First-principles data

Formula; Case; Theory; Remark; Result
tetragonal P42/nmc Hf₀.₇₅Zr₀.₂₅O₂ with Sc substituting 6.25% of the cation sites and charge-compensating vacancies on 1.56% of the O sites; no applied stress, one SQS realization with cell contents Hf₂₃Zr₇Sc₂O₆₃; HSE06; "the same calculation in r2SCAN+rVV10 missed its lab check; functionals disagree widely"; "mean static permittivity (at fixed strain) 104.0; lowest principal static permittivity (at fixed strain) 19.6; middle principal static permittivity (at fixed strain) 77.9; highest principal static permittivity (at fixed strain) 214.4"
Hf₀.₅Zr₀.₅O₂ (polar orthorhombic Pca2₁) doped with Al on 12.5% of the cation sublattice and charge-balanced by vacancies on 3.12% of O sites; (111) film, equibiaxial strain 0%, one SQS realization, cell contents Hf₁₄Zr₁₄Al₄O₆₂; r²SCAN+rVV10; "not checked against measurements; the polar phase is strongly distorted; a more distorted form of the stress-free polar phase is lower; linear only in small fields"; "mean static permittivity (at fixed strain) 32.4; static permittivity normal to the film (at fixed strain) 27.3; static permittivity along the long axis a (at fixed strain) 20.5; static permittivity along b (at fixed strain) 27.4; static permittivity along the polar axis c (at fixed strain) 49.4"
monoclinic ZrO₂ (P21/c) alloyed with Mg and Mo at 3.12% and 3.12% of the metal sites, respectively; no applied stress, one SQS realization with cell contents Zr₃₀MgMoO₆₄; LDA; -; "mean static permittivity (at fixed strain) 20.2; lowest principal static permittivity (at fixed strain) 16.4; middle principal static permittivity (at fixed strain) 21.1; highest principal static permittivity (at fixed strain) 23.1"
monoclinic (P21/c) HfO2 with Lu on 6.25% of the cation sites and Ta on 6.25% of the cation sites; stress-free, one quasi-random Hf28Lu2Ta2O64 cell; HSE06; -; "mean static permittivity (at fixed strain) 17.5; lowest principal static permittivity (at fixed strain) 14.6; middle principal static permittivity (at fixed strain) 18.0; highest principal static permittivity (at fixed strain) 19.8"
ZrO₂:(Sr,Mo) in the polar Pca2₁ phase, on 6.25% and 6.25% of cation sites respectively; no applied stress, one SQS realization with cell contents Zr₂₈Sr₂Mo₂O₆₄; LDA; functionals disagree widely; "mean static permittivity (at fixed strain) 28.7; static permittivity along the long axis a (at fixed strain) 23.3; static permittivity along b (at fixed strain) 30.9; static permittivity along the polar axis c (at fixed strain) 32.1"
tetragonal (P42/nmc) Hf₀.₅Zr₀.₅O₂ co-doped with 6.25 at.% La and 6.25 at.% Ta (cation basis); film constrained in plane to the (001) net of the polar phase, biaxially strained by -2%, own lowest-energy orientation, alloy modeled by one Hf₁₄Zr₁₄La₂Ta₂O₆₄ SQS; LDA; "the same calculation in r2SCAN+rVV10 missed its lab check; functionals disagree widely"; "mean static permittivity (at fixed strain) 44.6; static permittivity normal to the film (at fixed strain, with its fourfold axis along the film's normal) 24.7; lowest principal static permittivity (at fixed strain) 24.7; middle principal static permittivity (at fixed strain) 45.2; highest principal static permittivity (at fixed strain) 63.9"
P21/c Hf₀.₅Zr₀.₅O₂ co-doped with 6.25% Sc on the cation sublattice and 3.12% F on the anion sublattice; no applied stress, one SQS realization with cell contents Hf₁₅Zr₁₅Sc₂O₆₂F₂; LDA; -; "mean static permittivity (at fixed strain) 18.0; lowest principal static permittivity (at fixed strain) 14.9; middle principal static permittivity (at fixed strain) 18.8; highest principal static permittivity (at fixed strain) 20.3"
m-Hf₀.₅Zr₀.₅O₂ (P21/c); film constrained in plane to the (111) net of the polar phase, biaxially strained by +1%, own lowest-energy orientation, alloy modeled by one Hf₁₆Zr₁₆O₆₄ SQS; PBEsol; not checked against measurements; "mean static permittivity (at fixed strain) 20.6; static permittivity normal to the film (at fixed strain, with its long axis at about 55° to the film's normal, its twofold axis at about 55° to the film's normal and the normal within its obtuse angle) 21.7; mean optical permittivity 5.33; lowest principal static permittivity (at fixed strain) 17.5; middle principal static permittivity (at fixed strain) 21.4; highest principal static permittivity (at fixed strain) 22.7"